HSE06 run on V_O with added F near the a-HfO2/a-SiO2 interface, 1.5 Å deep in a-SiO2, measured from interface 1 (remark: one site in one model; a metastable level; this method missed its lab check) finished: E(+1/0) − EV, with EV of amorphous HfO2 = 4.85 eV, E(0/-1) − EV, with EV of amorphous HfO2 = 4.66 eV
HISS run on H interstitial near the amorphous HfO2/amorphous Al2O3 interface, site in a-HfO2 at 5.8 Å from interface no. 1, bound to 1 O in the +1 state and to 3 Hf in the -1 state (remark: one site in one model; its depth differs with its charge; the same calculation in HSE06 missed its lab check) finished: E(+1/-1) − EV, with EV of amorphous HfO2 = 4.79 eV